First-principles data

Formula & Symmetry & System & Method & Remark & Result \\
\hline
amorphous TiO$_{2}$ with 4.1 OH per 100 Å² of surface & - & reaction O-[C5H13O2Si]* + Hf(NMe2)4 → O-Hf(NMe2)3* + [C5H13O2Si]NMe2 (Hf(NMe2)4 = tetrakis(dimethylamido)hafnium) at a full inhibitor layer of trimethoxy(propyl)silane (bound by Si(nPr)(OMe)3 + H* → SiC5H13O2* + CH4O; 2.0 per nm²), supercell area 1.46 nm², p$_{gas}$ = 10 Pa & transition-state theory on HSE06-D3(BJ)//r2SCAN+rVV10 & not checked against measurements; from a constrained structure, not a true saddle; one patch of a glass that a learned potential made; with estimated vibrations & log10 of the rate constant of the reaction from the adsorbed state in s⁻¹ (250 °C) -0.9 \\
single Rh adatom on Rh(111) with 1/4 ML of adsorbed O & - & - & DFT-PBEsol & not checked against measurements; the added element's arrangement is assumed & hopping diffusion barrier in the easiest direction 0.395 eV \\
gas-phase ligand-exchange reaction ZrF$_{4}$ + Zn(C$_{2}$H$_{5}$)$_{2}$ → Zr(C$_{2}$H$_{5}$)F$_{3}$ + Zn(C$_{2}$H$_{5}$)F & - & - & ωB97X-D3(BJ) & - & Zr-C distance (new bond in the first product) 2.19 Å; Zr-C Mayer bond order (new bond in the first product) 0.98; Hirshfeld charge on the Zr in the first product 0.93 e; Zn-F distance (new bond in the second product) 1.76 Å; Zn-F Mayer bond order (new bond in the second product) 0.79; Hirshfeld charge on the Zn in the second product 0.56 e \\
LuOs2 & P63/mmc & r2SCAN structure & LAK & - & product ρλ of resistivity and mean free path (constant mean free path, along a) 16.1 ×10⁻¹⁶ Ω m²; product ρλ of resistivity and mean free path (constant mean free path, along c) 6.53 ×10⁻¹⁶ Ω m²; product ρλ of resistivity and mean free path (constant mean free path, from the conductivity's mean over directions) 10.8 ×10⁻¹⁶ Ω m² \\
amorphous Ta$_{2}$O$_{5}$ with 4.7 OH per 100 Å² of surface & - & reaction C5H13O3Si* + H2O → C5H14O3Si + OH* at a full inhibitor layer of trimethoxy(propyl)silane (bound by Si(nPr)(OMe)3 + H* → SiC5H13O2* + CH4O; 1.6 per nm²), in-plane cell area 1.27 nm² & r2SCAN+rVV10 & one patch of a glass that a learned potential made; the slab has a lower form & Bader charge of the reacting Ta atom at the transition state 3.06 e; Bader charge of the reacting H atom at the transition state 0.64 e \\
4H-SiC & P6$_{3}$mc, No. 186 & diffusion of interstitial gold, path: the lowest for long-range travel within one plane, charge +1 & hybrid DFT (HSE06) & a rival form or path lies close; not checked against measurements & lowest principal value of the saddle's elastic dipole less the ground state's orientation average (positive if it expands the crystal) -7.7 eV; middle principal value of the saddle's elastic dipole less the ground state's orientation average (positive if it expands the crystal) 0.1 eV; highest principal value of the saddle's elastic dipole less the ground state's orientation average (positive if it expands the crystal) 19.6 eV \\
the reaction MoO(acac)* → MoO* + acac* on Mo(321) & - & acac: acetylacetonate & RPBE//rev-vdW-DF2 & this method puts whole depositions too far uphill & reaction energy (each species adsorbed separately) -0.06 eV \\
IrO(hfac)* → IrO* + hfac* on the Ir(111) surface & - & hfac: hexafluoroacetylacetonate & RPBE//rev-vdW-DF2 & the top lies below the separated reactants or products & activation barrier from the adsorbed reactant -0.04 eV \\
melt-quenched amorphous InGaZnO$_{4}$ (quench rate 3 K/ps) & - & In atom (bonded to 4 O and 1 H; to 6 O without the defect; 1.80 Å from the defect) at interstitial H (charge -1; as H on metal; nearest metals Zn at 1.7 Å, In at 1.8 Å, In at 2.8 Å, Ga at 3.3 Å and Zn at 3.5 Å) & HSE06 on r2SCAN geometries & such values missed their lab check, which had only other elements; a learned potential made the glass; usually not the lowest form at this charge & quadrupole coupling C_Q of ¹¹⁵In 140 MHz \\
the aqueous cleavage of the Si-Si bond of Si(SiH3)(CH3)(OH)-SiH3 (a cluster model of silicon with carbon) by OH⁻ & - & 3 further explicit waters, etchant at 1 mol/L, associative path & ωB97M-V/SMD//B3LYP-D4 & this method missed its lab check & electronic energy of the product complex relative to the separated reactants -163.1 kJ/mol \\
polar orthorhombic (Pca21) Hf0.5Zr0.5O2 with Ge on 6.25% of the cation sites & - & (111) film at +2% biaxial strain, one quasi-random Hf15Zr15Ge2O64 cell, uniform polarization reversal with the polar and spacer layers swapping roles & r2SCAN+rVV10 & another path to the same state is lower & volume per cation site (at the transition state) 35.32 Å³; theoretical band gap (at the transition state) 4.65 eV \\
gaseous [BMeCl2]2 & - & - & PBE0-D3(BJ) & - & dipole moment 0.67 D; HOMO energy -8.94 eV; theoretical HOMO-LUMO gap 7.56 eV; zero-point energy 227.3 kJ/mol; standard entropy at 298 K 478 J/(mol K); harmonic wavenumber of the strongest infrared band 1036 cm-1 \\
GaN(0001) with NH$_{3}$ on one quarter of the topmost Ga atoms and NH$_{2}$ on all the others & - & band of the torsion of NH2 bonded to Ga (the highest in wavenumber of 4 such; one mode per cell), 1.0 nm² per periodic cell & r2SCAN+rVV10 & the slab has an unscreened polarization field & harmonic wavenumber 600 cm-1 \\
bare W(110) & - & reaction MoCp2H2 → MoH(C5H5)2* + H* (MoCp2H2 = bis(cyclopentadienyl)dihydridomolybdenum) at a full inhibitor layer of butanethiol (bound by BuSH → C4H9* + S* + ½ H2; 2.7 per nm²), less one molecule per cell,, 1.48 nm² cell & r2SCAN+rVV10 & the inhibitors move aside, over an unknown barrier & Bader charge of the reacting W atom at the transition state 0.14 e; Bader charge of the reacting Mo atom at the transition state 0.93 e; Bader charge of the reacting H atom at the transition state -0.37 e \\
the gas-phase dissociative ionization e⁻ + Cu(OAc)2 → Cu(OAc)⁺ + OAc + 2 e⁻ & - & - & ωB97M-V//ωB97X-D3(BJ) & not checked against measurements & thermochemical threshold energy at 0 K 12.12 eV \\
binding of F⁻ to [TiF$_{4}$(H$_{2}$O)$_{2}$] in water to give [TiF$_{5}$(H$_{2}$O)]⁻ and H$_{2}$O & - & - & ωB97M-V/C-PCM//B3LYP-D4 with no outer waters & the same calculation in ωB97M-V/SMD missed its lab check & log10 of the binding constant at 25 °C 19.8 \\
H$_{2}$O adsorbed on hydroxylated m-ZrO$_{2}$($\bar{1}$11), 4.5 bridging OH nm⁻² & - & not dissociated, surface concentration 0.75E14 cm-2 & RPA@PBEsol//r2SCAN+rVV10 & not checked against measurements; a bond of the surface opens & adsorption energy (negative if bound) -1.03 eV \\
CH$_{3}$CNHCH$_{3}$* dissociation to CH$_{3}$CNHCH$_{2}$* + H* on the NiSi(111) surface exposing both Ni and Si & - & - & r2SCAN+rVV10//rev-vdW-DF2 & not checked against measurements & reaction energy (each species adsorbed separately) 0.01 eV \\
free-standing (111) slab of monoclinic (P21/c) HfO$_{2}$ with 5 cation layers & - & under +1.5% biaxial strain, clean surfaces & one-shot HSE06 on r2SCAN+rVV10 orbitals and geometries & this method missed its lab check; the k-mesh can miss a band edge & ionisation energy (from the bulk band edge, mean of both faces) 7.96 eV \\
gas-phase ion-pair formation e⁻ + WO(OMe) → W(OMe)⁺ + O⁻ + e⁻ & - & - & PBE0-D3(BJ)//ωB97X-D3(BJ) & not checked against measurements & thermochemical threshold energy at 0 K 13.20 eV \\
the gas-phase reaction Mg(SH)2 → Mg(SH) + SH & - & - & PBE0-D3(BJ) & not checked against measurements & bond dissociation enthalpy at 298 K 335.7 kJ/mol; reaction entropy at 298 K and 1 bar 134 J/(mol K) \\
amorphous mixed oxide of indium, gallium and zinc in the atomic proportions 5:1:3 & - & In atom (bonded to 5 O; 3.58 Å from the defect) at interstitial H (charge +1; as a hydroxyl; nearest metals In at 2.5 Å, In at 2.5 Å, In at 3.0 Å, In at 3.0 Å and In at 3.0 Å) & DFT (r2SCAN) & not checked against measurements; a learned potential made the glass; without the cell's charged background, about 0.2 eV higher per unit of positive charge; with the core hole its sign may differ & initial-state In 1s binding-energy shift (relative to its element's mean in the defect-free film) 0.54 eV; initial-state In 1s binding-energy shift (relative to the same atom without the defect) 0.00 eV \\
adsorbed CH$_{2}$CCHCCH$_{2}$ on Al/Sc-terminated Al$_{3}$Sc(111) & - & - & rev-vdW-DF2 & this method missed its lab check & formation energy (against CH4(g) and H2(g)) 5.45 eV \\
LaF$_{3}$ (0001) surface & - & top La atom (originally bonded to 9 F) carrying 1 acnac (the surface has 1 F fewer; acnac = 4-iminopent-2-en-2-olate), 1.33 nm² slab cell & r2SCAN+rVV10 & - & Bader charge of the La atom 2.36 e; total Bader charge of the ligands -0.69 e; outward displacement of the La atom 0.13 Å; length of the La atom's shortest bond to the surface 2.42 Å; number of the La atom's remaining bonds to the surface 8 \\